{"compound": "trigonal BeMgP₂S₆", "space_group": "#163", "system": "(0001) facet", "method": "r2SCAN+rVV10", "surface energy γ [J/m^2]": 0.14}
{"compound": "tetragonal Be₅Ge₂Si₃N₁₀", "space_group": "#115", "method": "HSE06", "heat of formation [eV/atom]": -1.05}
{"compound": "hexagonal ZrHfSe₂", "space_group": "#187", "method": "r2SCAN+rVV10", "heat of formation [eV/atom]": -1.20}
{"compound": "cubic AlSc₃O", "space_group": "#221", "system": "spin-orbit: if heavy", "method": "r²SCAN", "ω_log (r2SCAN, with any SOC correction) [meV]": 25.3, "London magnetic penetration depth of the defect-free crystal (r2SCAN plus any SOC correction) [nm]": 63, "clean-limit coherence length (r2SCAN, with any SOC correction) [nm]": 693, "r2SCAN λ⟨ω²⟩ with spin-orbit correction where applied [meV²]": 368, "thermodynamic critical field Hc at 0 K [mT]": 6}
{"compound": "orthorhombic Co₂O₃", "space_group": "#60", "method": "r²SCAN", "shear modulus [GPa]": 179, "Young's modulus (Y) [GPa]": 444}
{"compound": "orthorhombic ReBiO₄", "space_group": "#63", "system": "(100) facet", "method": "r²SCAN", "surface energy γ [J/m^2]": 1.07}
{"compound": "trigonal Ge₂Te₃", "space_group": "#162", "method": "rev-vdW-DF2", "total magnetic moment per atom [Bohr magnetons per atom]": 0.00}
{"compound": "tetragonal AlNi₂Li", "space_group": "#139", "method": "r²SCAN", "heat of formation [eV/atom]": -0.36}
{"compound": "CsKPdC2", "space_group": "P3m1", "system": "temperature: 300", "method": "r²SCAN", "lattice thermal conductivity along the most conductive direction at 300 K (BTE, r2SCAN) [W m-1 K-1]": 8.17, "direction-averaged phonon thermal conductivity of the isotopically pure crystal at 300 K from the Boltzmann transport equation with r2SCAN [W m-1 K-1]": 3.25, "4-phonon to total scattering rate ratio for heat-carrying modes (phonon BTE, r2SCAN, 300 K) [%]": 19.7, "phonon mean free path at 50% cumulative lattice thermal conductivity at 300 K (BTE, r2SCAN) [nm]": 10.8, "κL along a at 300 K (BTE, r2SCAN) [W m-1 K-1]": 0.71, "κ_lat,b (300 K, BTE, r2SCAN) [W m-1 K-1]": 0.71}
{"compound": "orthorhombic Cd₄TeSe₃", "space_group": "#25", "method": "r2SCAN+rVV10", "heat of formation [eV/atom]": -0.67}
{"compound": "trigonal GaZn₃O₃N", "space_group": "#156", "system": "(112̄1) facet", "method": "r²SCAN", "remark": "may be polar", "surface energy γ [J/m^2]": 1.65}
{"compound": "tetragonal BiZnSb", "space_group": "#92", "system": "temperature: 300", "method": "r²SCAN", "lattice thermal conductivity along the c axis at 300 K (BTE, r2SCAN) [W m-1 K-1]": 3.11}